Computed values

HSE06 (partly with r2SCAN force constants) + T-matrix and Boltzmann transport gives Cr_{Ga} in wurtzite gallium(III) nitride in No. 186 (neutral, 3 unpaired electrons, 1e20 defects/cm³, averaged over directions) (remark: the same calculation in r2SCAN missed its lab check; leaves out scattering by the defect's spin or reorientation; from a small supercell, whose images affect the defect strongly; the force constants are rough) a lattice contribution to the thermal conductivity at 200 K of 182 W/m-K, a lattice contribution to the thermal conductivity at 400 K of 106 W/m-K and a lattice contribution to the thermal conductivity at 600 K of 75.0 W/m-K.